Simulation summary

Q: What does HSE06 give for an Ag atom occupying a Zr lattice site (AgZr) in WC-type zirconium monotelluride (sublattice concentration 1/18)?
A: The density of states within about 0.4 eV of the Fermi energy is 0.268 states/eV per atom.

Task: estimate the rev-vdW-DF2 result for ScPd5S in P4/mmm, no. 123.
Answer: density of states within about 0.4 eV of the Fermi energy 0.428 states/eV per atom

Task: estimate the SOGGA result for a Sn atom occupying a P lattice site (SnP) (site 2 of 6) in WMo3P6As2 in Cm, no. 8 (sublattice concentration 1/18).
Answer: density of states within about 0.4 eV of the Fermi energy 0.246 states/eV per atom

Task: estimate the BEEF-vdW result for Mg substituting for Al in Nb2AlC MAX phase in P63/mmc (12.5% Mg).
Answer: density of states within about 0.4 eV of the Fermi energy 0.390 states/eV per atom